Computed values

At the r2SCAN level, Si at an interstitial site in ferroelectric orthorhombic hafnium oxide (in the lowest form on its migration path) (remark: a rival form or path lies close; not checked against measurements) shows a defect relaxation volume for q = 0 of 13.0 Å^3. At the r2SCAN level, a pair made of a C-site vacancy and substitutional B on the C site in 4H-silicon carbide (in the lowest form on its migration path) (remark: a rival form or path lies close; not checked against measurements) shows a trace of the relaxation volume tensor for q = -1, E$_F$ at the VBM of 2.9 Å^3 and a trace of the relaxation volume tensor for q = -1, E$_F$ at the CBM of 2.6 Å^3.